First-principles data

| Crystal | Symmetry | Method | ΔE_f [eV per atom] |
|---|---|---|---|
| BeN4Si2Zn | I-4 | DFT-HSE06 | -1.0 |
| D-type Er2O7Si2 | - | r2SCAN+rVV10 | -3.6 |